Simulation summary

formula	symmetry	theory	conduction-band effective mass [m₀]
Cs2Hg2Br2ICl3	Pm, no. 6	r²SCAN	0.51
In4TeS3	Pm	r²SCAN	0.35
Zn3PCl2I	Pm, no. 6	PBEsol+D3(BJ)	0.24
InAl3AsSb3	R3m, no. 160	r²SCAN	0.09